sphalerite (ZnS) | AMSET without the carriers' screening of phonons (r²SCAN's bands fitted to HSE06's, with spin-orbit coupling) | mobility of electrons at 600 K by AMSET 83 cm²/(V s) | peak power factor with electrons at 600 K by AMSET 3.8 μW/(cm K²) | Seebeck coefficient with 10¹⁹ electrons per cm³ at 600 K by AMSET -191 μV/K | peak figure of merit with electrons at 600 K for an assumed lattice 0.19 | mobility of electrons at 600 K by AMSET along the second-best axis 83 cm²/(V s) | rate at which polar phonons scatter electrons in the pure crystal at 600 K 91.4 per ps